Simulation summary

crystal; system; lab value; theory; surface energy γ [J/m2]
(11-20)-oriented wurtzite InP surface; 8.4 Å thick film; InP (F-43m): surface energy = 0.86 J/m² ((110) face, fracture surface energy); PET-OMAD-S (machine-learned potential); 0.63